DFT results

We ran rev-vdW-DF2 on transfer of the CF3C(O)CC(CF3)O ligand from adsorbed Ir(CF3C(O)CC(CF3)O) to the Ir(111) surface, giving Ir* and CF3C(O)CC(CF3)O* and found that its d_TS(Ir-O), breaking bond is 2.61 angstrom, its absolute value of the transition-state imaginary frequency, frozen slab is 145 cm⁻¹, its net adsorbate charge at the transition state from Bader analysis is -0.73 e and its ZPE correction to the forward barrier is -0.01 eV.